Calculated properties

Formula	Symmetry	Case	Method	Remark	Electron affinity [eV]	measured
tetradymite-type Sb$_2$SeTe$_2$	R-3m	2D form, 2 layers	PW91	-	4.38	-
rhombohedral ordered Ga$_{0.25}$Al$_{0.75}$P$_{0.25}$As$_{0.75}$(11-20) surface	R3m	8.0 Å film	DFT (PBE)	-	4.17	-
cubic GaN(110) surface	-	9.7 Å film	LAK	-	4.08	GaN (wurtzite, P63mc): electron affinity = 4.2 eV
monoclinic Ga$_2$O$_3$(001) surface	-	11.2 Å film	rev-vdW-DF2	-	5.77	Ga2O3 (C2/m): electron affinity = 4 eV
In3Se2S	Cm	sheet, 2 layers	DFT-LDA	-	4.78	-
tetragonal LaNO$_4$(110) surface	I4$_1$/amd	10.0 Å film	DFT (PBE)	-	2.97	-
Sb$_2$Te$_3$	-	2D form, under -2% of biaxial strain in its plane	r2SCAN+D3(BJ)	-	3.93	-
GaAl4P2Sb3	R3m	(11-20) surface, 4.2 Å film	DFT (PBEsol)	-	3.81	-
orthorhombic ordered WS$_{0.5}$Se$_{1.5}$	Pmn2$_1$	2D form, 2 layers	r2SCAN+rVV10	doubtful	4.17	-
γ-CuBr	F-43m	(110) surface, 6.1 Å film	revPBE	-	2.86	-
orthorhombic ordered In$_{0.5}$Ga$_{0.5}$As$_{0.5}$Sb$_{0.5}$(100) surface	Pmm2	10.9 Å film	DFT-LDA	-	4.42	-
tetragonal ordered Sn$_{0.5}$Ge$_{0.5}$O$_2$(100) surface	P-42$_1$m	9.3 Å film	PBE0@PBE	-	5.98	-